First-principles data

When FeCuSb2Te2 in Pmc21 is calculated with HISS (remark: not the ground state), the net magnetization is 0.5 μB per atom.

We ran r2SCAN meta-GGA on the orthorhombic BiMnO4 (010) surface in Cmmm (6.7 Å slab) and found that its net magnetization is 0.4 μB per atom.

We ran v2-sregTM on orthorhombic GeNi5 in Cmmm and found that its net magnetization is 0.3 μB per atom.

When the (110) surface of Co2Pt in I4/mmm (9.3 Å film) is calculated with r2SCAN meta-GGA, the net magnetization is 1.4 μB per atom.

When the tetragonal Co3Ga4Mn (110) surface in P4/mmm (7.9 Å slab) is calculated with HSE06 hybrid DFT, the net magnetization is 1.0 μB per atom.

We ran r2SCAN meta-GGA on the tetragonal FeMn4Ni4Pt (110) surface in P4/m (14.1 Å slab) and found that its net magnetization is 2.3 μB per atom.

We ran HSE06 hybrid DFT on the (100) surface of Co3Pt3Ni2 in Immm (3.6 Å film) and found that its net magnetization is 1.2 μB per atom.

We ran r2SCAN meta-GGA on FePd8Ni2 in C2/m and found that its net magnetization is 0.7 μB per atom.

We ran DFT (PBEsol) on Rb2RuI6 in Fm-3m and found that its net magnetization is 0.2 μB per atom.

We ran HISS on a thin (101)-oriented layer of La3N6Ti2 (film thickness ~8 Å, plane indexed on the ordered lattice, Cr replacing the outermost Ti atoms) and found that its net magnetization is 0.1 μB per atom.

We ran DFT (PBEsol) on 12R-Ba4O12Ru3Zr and found that its net magnetization is 0.2 μB per atom.

When the (110) surface of TiPd3Zn2 in P4/mmm (8.1 Å film) is calculated with r2SCAN meta-GGA, the net magnetization is 0.2 μB per atom.

When the tetragonal Fe5Si (101) surface in P4/mmm (10.6 Å slab) is calculated with DFT (PBEsol), the net magnetization is 1.8 μB per atom.

When the hexagonal Cr2MoN4W (11-20) surface in P-6m2 (7.0 Å slab) is calculated with r2SCAN meta-GGA (remark: doubtful), the net magnetization is 0.8 μB per atom.

When the cubic CoMnRhTi (110) surface in F-43m (8.4 Å slab) is calculated with WC, the net magnetization is 1.1 μB per atom.

When the rhombohedral Co3Cu (11-20) surface in R-3m (6.1 Å slab) is calculated with HSE06 hybrid DFT (remark: doubtful: the cells may be in different spin or electronic states, so their differences needn't come from the stated change), the net magnetization is 1.5 μB per atom.

We ran HSE06 hybrid DFT on monoclinic AgCl6CrTl2 in C2/m and found that its net magnetization is 0.3 μB per atom.

When the orthorhombic Co2Rb2RhS4 (110) surface in Fmmm (9.8 Å slab) is calculated with r2SCAN+rVV10, the net magnetization is 0.4 μB per atom.

We ran r2SCAN meta-GGA on the orthorhombic Fe2Pt3 (010) surface in Fdd2 (12.9 Å slab) (remark: doubtful: the cells may differ in a second way, such as a distortion that only some of them made, so their differences needn't come from the stated change) and found that its net magnetization is 1.5 μB per atom.

We ran DFT (PBEsol) on a (001) film of MnBiSe2Br (about 13 Å thick, with As for the outermost Bi) and found that its net magnetization is 1.0 μB per atom.

When a thin (110)-oriented layer of FeIr4Zn (thickness t ≈ 8 Å) is calculated with DFT (PBEsol) (remark: not the ground state), the net magnetization is 0.4 μB per atom.

We ran DFT (PBEsol) on YMoO3 in Pnma (remark: not the ground state) and found that its net magnetization is 0.1 μB per atom.

We ran GAM on a sheet of NbFeSe2 in P21/c (2 layers) and found that its net magnetization is 0.5 μB per atom.

When orthorhombic FeB (iron monoboride) in Cmcm is calculated with HSE06 hybrid DFT, the net magnetization is 1.4 μB per atom. Experiment gives FeB (Pnma) a saturation moment per atom of 0.56 μB (extrapolated to 0 K).